Computed values

| Crystal | Symmetry | System | Functional | Result |
|---|---|---|---|---|
| HgXe₇I₈F₅₆ | C2/m | (111̄) face | r²SCAN+rVV10 | γ_surf 0.19 J m⁻² |
| CdBe₂Se₃ | Cmc2₁ | - | HSE06 | calculated smallest direct gap 3.41 eV; ρ_calc 5.02 g cm⁻³; energy above the lowest-energy combination of other phases 30 meV per atom |
| In6S7 | P21/m | - | r²SCAN+rVV10 | bulk modulus B 49 GPa |
| Sr₂Bi₂Te₅ | P3̄m1 | - | HSE06 | calculated smallest direct gap 1.08 eV; calculated band gap with SOC 0.10 eV |